Calculated properties

| crystal | functional | remark | result |
|---|---|---|---|
| single Ni adatom on freestanding 1H-MoS2 monolayer with a vertical O_S + O_S substitutional pair | r²SCAN+rVV10 | this method missed its lab check | E_TS (through-sheet penetration, free atom = 0) 0.74 eV; energy change on moving one Ni atom from the bulk to the transition state for crossing the sheet 5.59 eV; energy at the through-sheet saddle point with respect to an adatom on the defect-free sheet 4.02 eV |
| Sb adatom on freestanding 1H-MoS2 (monolayer) with one Mo atom substituted by Re | rev-vdW-DF2 on r²SCAN+rVV10 geometries | the same calculation in r2SCAN+rVV10 missed its lab check; may not be converged | E_TS (through-sheet penetration, free atom = 0) 4.74 eV; energy at the through-sheet saddle point with respect to an adatom on the defect-free sheet 5.23 eV |
| one Ta atom on a perfect, vacancy-free 1H-MoS2 ML sheet (freestanding) | RPBE on r²SCAN+rVV10 geometries | the same calculation in r2SCAN+rVV10 missed its lab check | E_TS (through-sheet penetration, free atom = 0) -0.31 eV |
| single cesium adatom on suspended monolayer HfS2 (1T polytype) without defects | HSE06+rVV10 on r²SCAN+rVV10 geometries | the same calculation in r2SCAN+rVV10 missed its lab check; may not be converged | E_TS (through-sheet penetration, free atom = 0) 5.77 eV |
| one ruthenium atom on an unsupported hexagonal BN monolayer with a 21.8° tilt boundary of five- and seven-membered rings, with N-N bonds | r²SCAN+rVV10 | this method missed its lab check; the highest hop lies on one face, not in the crossing | E_TS (through-sheet penetration, free atom = 0) 0.15 eV; energy change on moving one Ru atom from the bulk to the transition state for crossing the sheet 6.82 eV; energy at the through-sheet saddle point with respect to an adatom on the defect-free sheet 1.04 eV |
| single W adatom on freestanding graphene with a trivacancy (V3) | rev-vdW-DF2 on r²SCAN+rVV10 geometries | the same calculation in r2SCAN+rVV10 missed its lab check; may not be converged | E_TS (through-sheet penetration, free atom = 0) -9.60 eV; energy at the through-sheet saddle point with respect to an adatom on the defect-free sheet -8.92 eV |
| one W atom on free-standing pristine monolayer 1H-WSe2 | r²SCAN+rVV10 | this method missed its lab check | E_TS (through-sheet penetration, free atom = 0) -0.73 eV; energy change on moving one W atom from the bulk to the transition state for crossing the sheet 7.63 eV |
| one Mg atom on free-standing graphene with a six-atom hole (one ring) whose 6 rim atoms each carry one F | rev-vdW-DF2 on r²SCAN+rVV10 geometries | the same calculation in r2SCAN+rVV10 missed its lab check | E_TS (through-sheet penetration, free atom = 0) 0.30 eV; energy at the through-sheet saddle point with respect to an adatom on the defect-free sheet 0.46 eV |
| one Y atom on free-standing monolayer 1T-PtSe2 with one Pt vacancy | RPBE on r²SCAN+rVV10 geometries | the same calculation in r2SCAN+rVV10 missed its lab check; may not be converged; the atom pulls one of the sheet's from its place | E_TS (through-sheet penetration, free atom = 0) -4.19 eV; energy at the through-sheet saddle point with respect to an adatom on the defect-free sheet -0.65 eV |
| one Mn atom on free-standing graphene with a divacancy rebuilt as three pentagons and three heptagons | rev-vdW-DF2 on r²SCAN+rVV10 geometries | the same calculation in r2SCAN+rVV10 missed its lab check; a lower path may be missing | E_TS (through-sheet penetration, free atom = 0) 1.04 eV; energy at the through-sheet saddle point with respect to an adatom on the defect-free sheet 1.24 eV |
| single Hf atom on free-standing ML 1H-MoS2 with a pair of nearest-neighbour vacant S columns | RPBE on r²SCAN+rVV10 geometries | the same calculation in r2SCAN+rVV10 missed its lab check | E_TS (through-sheet penetration, free atom = 0) -3.34 eV; energy at the through-sheet saddle point with respect to an adatom on the defect-free sheet -1.40 eV |
| single Ti atom on freestanding 1T-TiS2 monolayer with one S vacancy in the top S layer | rev-vdW-DF2 on r²SCAN+rVV10 geometries | the same calculation in r2SCAN+rVV10 missed its lab check | E_TS (through-sheet penetration, free atom = 0) -4.05 eV; energy at the through-sheet saddle point with respect to an adatom on the defect-free sheet 1.89 eV |
| one Si atom on free-standing graphene with a divacancy | HSE06-D3(BJ) on r²SCAN+rVV10 geometries | r2SCAN+rVV10 missed the one such barrier measured; partly strain, at r2SCAN+rVV10's lattice constant | relative energy ΔE at the permeation TS (vs. free atom) -2.52 eV |
| single Sn atom on a suspended 1T-PtSe2 monolayer containing a single Pt vacancy | rev-vdW-DF2 on r²SCAN+rVV10 geometries | the same calculation in r2SCAN+rVV10 missed its lab check; may not be converged; the atom pulls one of the sheet's from its place | E_TS (through-sheet penetration, free atom = 0) -2.54 eV; energy at the through-sheet saddle point with respect to an adatom on the defect-free sheet -0.84 eV |
| one Br atom on free-standing monolayer h-BN with a single B vacancy | HSE06-D3(BJ) on r²SCAN+rVV10 geometries | r2SCAN+rVV10 missed the one such barrier measured; partly strain, at r2SCAN+rVV10's lattice constant | relative energy ΔE at the permeation TS (vs. free atom) 0.37 eV; energy relative to ½ Br2 (at the transition state for passing through) 1.52 eV; energy relative to an adatom on the pristine sheet (at the transition state for passing through) 0.80 eV |
| single Ta atom on a suspended 1T-PtSe2 monolayer containing a single Pt vacancy | RPBE on r²SCAN+rVV10 geometries | the same calculation in r2SCAN+rVV10 missed its lab check; may not be converged; the atom pulls one of the sheet's from its place | E_TS (through-sheet penetration, free atom = 0) -7.30 eV |